Calculated properties

With r2SCAN0, we obtain for GaTlLi2Se4 in I-42m a theoretical direct gap E_g,dir of 2.400 eV.

Calculations on BiLiK2 in Cmcm with WC yield a theoretical direct gap E_g,dir of 0.485 eV.

With r2SCAN+D3(BJ), we obtain for Sb4Se3Te3 in R-3m (remark: doubtful: the gap is so narrow that the bands may be crossed or inverted) a theoretical direct gap E_g,dir of 0.093 eV.

Calculations on Zn2MgCl6 in C2/m with PBE0 yield a theoretical direct gap E_g,dir of 6.807 eV.

With PBE0-1/3, we obtain for Cd4GeSiO8 in P2/m (+1.6% biaxial strain in the (010) plane) a theoretical direct gap E_g,dir of 3.666 eV.

With SCAN, we obtain for CuYTe2 in C2/m a theoretical direct gap E_g,dir of 0.863 eV.

Calculations on COSe in R3m with rMGGAC yield a theoretical direct gap E_g,dir of 5.033 eV.

Calculations on CSe2 in P4_2/mnm (at 2 GPa) with HSE06+D3 yield a theoretical direct gap E_g,dir of 2.573 eV.

With DD-r2SCANH, we obtain for HfBi2BaO6 in R3 a theoretical direct gap E_g,dir of 4.641 eV.

Calculations on Sr4Ag4AsPBi2 in P3m1 with M05-2X (remark: doubtful) yield a theoretical direct gap E_g,dir of 2.183 eV.

Calculations on ZnMgS2 in Pmc2_1 (-2.4% uniaxial strain along [010]) with TASK yield a theoretical direct gap E_g,dir of 4.366 eV.

With r²SCAN, we obtain for Pb4Hg3S3Se4 in R3m (remark: doubtful: the gap is so narrow that the bands may be crossed or inverted) a theoretical direct gap E_g,dir of 0.759 eV.